Computed values

Compound & Symmetry & Case & Functional & Result \\
\hline
Ta$_{2}$Hf$_{2}$C$_{3}$ & C2/m & (101) surface plane & r2SCAN meta-GGA & electron work function 3.8 eV \\
Sc$_{5}$Te$_{8}$ & C2/m & (11$\bar{1}$) surface plane & r2SCAN meta-GGA & H adsorption energy (r2SCAN) -0.12 eV \\